Calculated properties

bare Ru(0001), bis(ethylcyclopentadienyl)ruthenium adsorbed on a full inhibitor layer of CF3COOH (bound by CF3COOH → C2O2F3* + ½ H2; 6.3 per nm²), less one molecule per cell,, 1.57 nm² cell | transition-state theory on optB88-vdW//r2SCAN+rVV10 (remark: not checked against measurements; the inhibitors move aside, over an unknown barrier; with estimated vibrations) | Arrhenius activation energy of molecular desorption (250 °C) 1.09 eV | log10 of the rate constant of molecular desorption in s⁻¹ (150 °C) 5.3 | log10 of the rate constant of molecular desorption in s⁻¹ (250 °C) 7.8 | log10 of the rate constant of molecular desorption in s⁻¹ (350 °C) 9.4
nitrogen substituting for oxygen in amorphous indium gallium oxide with In:Ga = 1:1, O site originally coordinated by two Ga at 1.90 and 1.92 Å and one In at 2.24 Å | DFT-HSE06 (remark: a learned potential made the glass; not checked against measurements, and a related check on crystals missed; a single hole may be bound too weakly; one site in one model; may include the glass's own relaxation; includes a lasting rearrangement of the glass) | effective correlation energy U -0.38 eV
monoclinic hafnium oxide in P2_1/c, rhenium-on-hafnium substitution, total spin moment of 2 μB in the -1 charge state and 3 μB in the -2 charge state | DFT-r2SCAN (remark: a lower electronic state was found; one charge is never the lowest (negative U); the spin is unsure; such energies were too low in their lab check) | vertical photoionization energy (electron release from charge -2) 2.39 eV
gaseous Ru(Me-amd)(CO), name: carbonyl(N,N'-dimethylacetamidinato)ruthenium | ωB97M-V//ωB97X-D3(BJ) (remark: spin-contaminated) | change in the anion's energy on relaxing from the neutral's geometry -0.27 eV
the reaction RuCp2* → Ru(cyclo[CCHCHCHCH])(Cp)* + H* on Ru/Si-terminated CsCl-type RuSi(110) | r2SCAN+rVV10//rev-vdW-DF2 (remark: the same calculation in rev-vdW-DF2 missed its lab check; the barrier may be too low, as DFT didn't follow the whole path) | activation barrier from the adsorbed reactant 0.37 eV | energy of the transition state relative to the gas-phase reactant -0.37 eV
W interstitial in a-Ni60Nb40, seeded in the largest open-volume sites and relaxed, site-averaged | RPBE on r2SCAN geometries (remark: the same calculation in r2SCAN missed its lab check; a learned potential made the glass; other atoms move most in some hops; single hops understate the barrier to diffusion) | barrier of the easiest single hop 1.54 eV
O/C54-TiSi2(131) (atomic adlayer, Si/Ti-terminated surface, a < b < c), surface cell area 1.11 nm² | harmonic free energies on r2SCAN+rVV10//rev-vdW-DF2 (remark: not checked against measurements; rough, and ignores reactions; a lower bound, as no denser layer was counted) | equilibrium coverage (200 °C, under 10 Pa of O2) 16.3 per nm² | equilibrium coverage (300 °C, under 10 Pa of O2) 16.3 per nm² | equilibrium coverage (400 °C, under 10 Pa of O2) 16.3 per nm²
dissociation of adsorbed CH3F into CH3* and F* on Al-terminated RuAl(100) | rev-vdW-DF2 (remark: this method missed its lab check; a structure isn't fully relaxed) | activation barrier from the adsorbed reactant 0.32 eV | energy of the transition state relative to the gas-phase reactant 0.02 eV
gas-phase reaction [BaF2]2 → 2 BaF2 | r2SCAN-D4//PBE0-D3(BJ) (remark: not checked against measurements) | dissociation enthalpy at 298 K 226.1 kJ/mol
zinc blende ZnO with Li on 16.7% of the cation sites and B on 16.7% of the cation sites, stress-free, one quasi-random Zn32Li8B8O48 cell | DFT (LDA) (remark: not checked against measurements) | lattice constant a 4.341 Å
gaseous PbF2⁺, doublet, cation of: lead difluoride | ωB97X-D3(BJ) | Pb-F distance (center to ligand) 2.000 Å | F-Pb-F angle 130 degrees
scission of surface-bound Al(CH3)F2 into surface-bound AlF2 and CH3 on Mo(110) | RPBE//rev-vdW-DF2 (remark: no saddle, as the path falls straight to the products) | energy of the proposed path's top above the adsorbed reactant 0.29 eV | energy of the proposed path's top relative to the gas-phase reactant -0.79 eV
uncovered, distorted (100) face of TaN in its cubic phase, C atom (in C3H10NSi; bonded to 3 H and Si, and to Ta of the surface) of reacted SiMe3(NHSiMe3) (split into C3H10NSi (on Ta) and C3H9Si (on Ta)), surface coverage 0.65 nm⁻² | PBEsol ΔSCF on r2SCAN+rVV10 geometries (remark: its lab check passed, but had no case like this; the thin slab distorts; the surface is metastable, as it has a lower form; the slab is probably too thin, so it may be 0.4 eV off; other products may be lower) | core-level C 1s binding energy (from the Fermi level, calibrated to one measured line) 284.77 eV
Si (Fd-3m) with Sb on 0.781% of the Si sites (3.9×10²⁰ cm⁻³), periodic array of neutral dopants, at the undoped r2SCAN lattice, no spin-orbit coupling | DFT-r2SCAN (remark: not checked against measurements) | Fermi level above the conduction band edge 0.161 eV
amorphous Ta2O5 with 4.7 OH/nm², reaction O-H* + Ru(tmm)(CO)3 → O-Ru(CO)3(tmm·H)* (Ru(tmm)(CO)3 = tricarbonyl(trimethylenemethane)ruthenium) at a full inhibitor layer of trimethoxy(propyl)silane (bound by Si(nPr)(OMe)3 + H* → SiC5H13O2* + CH4O; 1.6 per nm²), less one molecule per cell,, 1.27 nm² supercell | rev-vdW-DF2//r2SCAN+rVV10 (remark: not checked against measurements; one patch of a glass that a learned potential made; the slab has a lower form) | transition-state energy (relative to the separated reactants) 0.50 eV | activation barrier (from the adsorbed state) 1.08 eV | shift of the transition-state energy by the inhibitor (inhibited less uninhibited surface, each at its best site) 0.17 eV | reaction energy (from the separated reactants to the adsorbed products) -0.80 eV
a bilayer of MoSSe (S-Mo-Se from the bottom) on MoSe2 sliding from AbA BcB to AbA CaC stacking, sites lettered from the bottom, anions in capitals, strained to a common lattice | optB86b-vdW (remark: not checked against measurements) | lattice constant 3.257 Å | change in the electrostatic potential step (vacuum above minus below) 127.8 mV | switchable 2D polarization (half the magnitude of the change in the vertical dipole per area) 0.566 pC/m
gas-phase GeH2(SiH3) fragmentation yielding GeH2 and SiH3 | r2SCAN-D4//ωB97X-D3(BJ) (remark: not checked against measurements) | bond dissociation energy at 0 K 2.18 eV
self-trapped holes (a peroxide at charge +2) in amorphous In-Ga-Zn oxide (In:Ga:Zn = 3:2:1), on atoms within a few Å of an O site at the top of the valence band, originally bonded to In at 2.01 Å, In at 2.04 Å, In at 2.11 Å | DFT-HSE06 (remark: a learned potential made the glass; not checked against measurements, and a related check on crystals missed; one site in one model) | transition level below conduction band (+2/0) 1.37 eV | transition level above valence band (+2/0) 1.02 eV
p(2×2)-O/Ir(111) (0.25 ML, fcc hollow), C atom (bonded to 3 H and C) of intact adsorbed (1,3-cyclohexadiene)(methylcyclopentadienyl)iridium, surface coverage 0.98 nm⁻² | PBEsol ΔSCF on r2SCAN+rVV10 geometries (remark: not checked against measurements; the hole is probably overscreened in this small cell) | core-level C 1s binding-energy shift (relative to C bonded to 3 H and C in gaseous Ir(MeCp)(chd), after adding the adsorbate-free surface's work function) 1.09 eV
TiN(100) slab with N/Ti termination and a NH2 adsorbate layer, surface cell area 1.07 nm² | optB88-vdW//rev-vdW-DF2 (remark: not checked against measurements) | mean formation energy per adsorbate (12.1 per nm², against NH3(g) and H2(g)) -0.34 eV
Si0.5Ge0.5(100)-(2×1), with one Cl on each dimer atom, etch step (*Ge)2GeCl2 + HCl(g) → (*Ge)GeCl3 + *GeH (HCl breaking the Ge-Ge back bond; once the site has reacted with 1 Cl2), at a site where one Ge atom starts bonded to Cl at 2.14, Cl at 2.25, Ge at 2.43, Ge at 2.53 Å, 1.22 nm² cell | rev-vdW-DF2//r2SCAN+rVV10 (remark: r2SCAN+rVV10 missed its lab check on barriers; includes the strain of a crowded layer; one random arrangement of the alloy) | activation barrier (from the adsorbed state) 1.06 eV | transition-state energy (relative to the separated reactants) 0.76 eV | reverse barrier 1.31 eV
monoclinic ZrO2, space group P21/c, with Ce substituted on 6.25% of the cation sublattice, film constrained in plane to the (111) net of the polar phase, biaxially strained by +1%, own lowest-energy orientation, alloy modeled by one Zr30Ce2O64 SQS | r2SCAN+rVV10 (remark: not checked against measurements) | mean static permittivity (at fixed strain) 22.5 | static permittivity normal to the film (at fixed strain, with its long axis at about 55° to the film's normal, its twofold axis at about 55° to the film's normal and the normal within its obtuse angle) 23.8 | mean optical permittivity 5.19 | lowest principal static permittivity (at fixed strain) 20.4 | middle principal static permittivity (at fixed strain) 22.7 | highest principal static permittivity (at fixed strain) 24.4
3C-silicon carbide in F-43m, palladium-on-silicon substitution, charge +2, defect conc. 1E20 cm-3, w/o free-carrier scattering | HSE06 (partly with r2SCAN force constants) + T-matrix and Boltzmann transport (remark: the same calculation in r2SCAN missed its lab check on dopants that give free carriers; the defect's scattering is probably a little low; from a small supercell, whose images affect the defect strongly) | mean phonon-defect scattering rate (2 THz) 0.96 ns⁻¹ | mean phonon-defect scattering rate (3 THz) 12 ns⁻¹ | mean phonon-defect scattering rate (4 THz) 370 ns⁻¹ | mean phonon-defect scattering rate (6 THz) 77 ns⁻¹ | mean phonon-defect scattering rate (8 THz) 78 ns⁻¹ | mean phonon-defect scattering rate (12 THz) 93 ns⁻¹
gas-phase ion-pair formation e⁻ + GeH3(OiPr) → GeH3⁻ + OiPr⁺ (rearranged) + e⁻ | ωB97M-V//ωB97X-D3(BJ) (remark: not checked against measurements) | thermochemical threshold energy at 0 K 7.63 eV
amorphous Ga-Zn oxide (Ga:Zn = 1:2), O atom (neighbours Zn at 1.90 Å (which has 4 O), Zn at 1.92 Å (4 O), Zn at 2.01 Å (4 O), Zn at 2.08 Å (3 O); 3.35 Å from the defect) at an O vacancy (charge +1; the missing O was bonded to 1 Ga and 2 Zn; nearest metals Zn at 1.7 Å, Ga at 1.9 Å, Zn at 2.5 Å, Zn at 3.4 Å and Zn at 3.4 Å) | DFT-r2SCAN (remark: a learned potential made the glass; this form is never the stable one in HSE06) | net s spin on the atom (in its PAW sphere) 0.003 electrons | net p spin on the atom (in its PAW sphere) 0.046 electrons
one added water molecule (whole or as two hydroxyls) in amorphous In-Zn oxide (In:Zn = 1:5), at a site beside a void where it rests at charge 0 as two hydroxyls, with O bonded to Zn at 1.97 Å, Zn at 2.07 Å, Zn at 2.10 Å, and O bonded to Zn at 1.94 Å, Zn at 2.01 Å, In at 2.21 Å, Fermi level at the conduction band minimum, against water vapour | HSE06 (relaxed in HSE06) (remark: a learned potential made the glass; not checked against measurements, and a related check on crystals missed; without dispersion; one site in one model) | formation energy (charge 0) -1.16 eV
t-phase Hf0.5Zr0.5O2 (P42/nmc) with 18.8% Y (cation-site basis) and 4.69% compensating O vacancies (O-site basis), 0 GPa, Hf13Zr13Y6O61 quasirandom supercell, single configuration | HSE06 on r2SCAN+rVV10 geometries (remark: the same calculation in r2SCAN+rVV10 missed its lab check; the polar phase is strongly distorted; a more distorted form of the stress-free polar phase is lower; the tetragonal cell is distorted, and is tetragonal only on average; nearer to cubic than to tetragonal) | energy relative to the polar Pca21 phase -69.5 meV per formula unit
SiCl4 adsorbed on AlN(0001), with three F for every four top Al atoms, coverage 1.00 per nm², reacted: split into SiCl3 (on F) and Cl (on Al), 1 Si-Cl bond opened | RPBE-D3//r2SCAN+rVV10 (remark: not checked against measurements; the slab has an unscreened polarization field; other products may be lower) | reactive adsorption energy from the gas (negative if exothermic) -1.23 eV
wurtzite AlN with Lu on 16.7% of the cation sites, (0001) film at -3% biaxial strain, one quasi-random Al40Lu8N48 cell | r2SCAN+rVV10 | volume per cation site 21.65 Å³ | c/a ratio 1.661 | mean internal parameter u 0.3757 | mean in-plane stress (positive if tensile) -12.4 GPa
adsorbed H2 on β-Si3N4(0001) with surface densities of 6.0 nm⁻² NH2 and 6.0 nm⁻² NH, associative (non-dissociative) adsorption at 0.67 nm⁻² | RPBE-D3//r2SCAN+rVV10 (remark: not checked against measurements) | adsorption energy (negative if bound) -0.08 eV
amorphous SiO2 with 4.1 OH/nm², reaction C2H2N3* + H2O → triazole + OH* at a full inhibitor layer of 1,2,4-triazole (bound by triazole + OH* → C2H2N3* + H2O; 3.4 per nm²), supercell area 1.45 nm², p_gas = 10 Pa | transition-state theory on r2SCAN+rVV10 (remark: this method missed its lab check on layers' densities and losses; one patch of a glass that a learned potential made; the slab has a lower form) | Arrhenius activation energy of the reaction from the adsorbed state (250 °C) 0.23 eV | log10 of the prefactor of the reaction from the adsorbed state in s⁻¹ (250 °C) 13.2 | log10 of the rate constant of the reaction from the adsorbed state in s⁻¹ (250 °C) 11.0 | log10 of the reverse rate constant in s⁻¹ (250 °C) 6.2 | Arrhenius activation energy of desorption of the gaseous product (250 °C) 0.54 eV | log10 of the prefactor of desorption of the gaseous product in s⁻¹ (250 °C) 16.7
SiMe3Cl adsorbed on amorphous Al2O3 with 7.2 OH per nm², coverage 0.90 per nm², intact | r2SCAN+rVV10 (remark: one small patch, and a learned potential made the glass; the surface is metastable, as it has a lower form; at best metastable, as a reacted form is lower in r2SCAN+rVV10) | shortest hydrogen bond (O-H···Cl, from the surface's H to the acceptor) 2.36 Å | largest change in Si-Cl bond length on adsorption 0.041 Å | largest change in Si-C bond length on adsorption -0.016 Å